Simulation summary

[HSE06+BSE] C6H16Al2Cl4N2 (P-1), +1% uniaxial strain along [010], other dimensions held: binding energy of the lowest direct exciton = 1.725 eV, energy of the lowest bright exciton = 5.788 eV, refractive index at 589 nm with excitons = 1.689